compound, case, functional, remark, strain energy relative to the stress-free cell [meV per formula unit], mean in-plane stress (positive if tensile) [GPa]
Ba-doped SrTiO3 perovskite (4 Ba replacing Sr per 8 f.u.), "one quasi-random cell, (110) film at -2% biaxial strain, space group Ama2", r2SCAN+rVV10, not checked against measurements; for one orientation of the dopants, 51.6, -7.5